At the HSE06 level, the copper–vacancy complex (CuZn–VZn) in wurtzite ZnO (charge -1, spin 1, about Cs symmetry, nucleus: Zn with 4 O at 1.95 to 2.02 Å, 3.26 Å from the atom with the most spin, mean of 2 alike) (remark: the isotropic part lacks core polarization) shows a principal ⁶⁷Zn hyperfine value (smallest in size) of -1.81 MHz, a principal ⁶⁷Zn hyperfine value (middle in size) of -2.59 MHz and a principal ⁶⁷Zn hyperfine value (largest in size) of -2.90 MHz.

At the HSE06 level, the hafnium–vacancy complex (HfIn–VGa) in ZnGaInO4 (P2/m, No. 10) (Ga and Zn ordered in rows, charge -1, spin 1/2, on the In site with 6 O at a mean 2.19 Å, about C1 symmetry, nucleus: Zn with 4 O at 1.95 to 2.00 Å, 1.96 Å from the atom with the most spin, the higher in isotropic coupling's size of 2 such) (remark: the isotropic part lacks core polarization) shows a principal ⁶⁷Zn hyperfine value (smallest in size) of -14.7 MHz, a principal ⁶⁷Zn hyperfine value (middle in size) of -17.6 MHz and a principal ⁶⁷Zn hyperfine value (largest in size) of -21.8 MHz.